Computed values

DFT-r2SCAN run on BaCaLi4N6Si2Sr (P1, no. 1) finished: enthalpy of formation = -1.02 eV/atom
DFT-r2SCAN run on Ba2Gd5Te7 (I4/mmm, no. 139) finished: enthalpy of formation = -1.63 eV/atom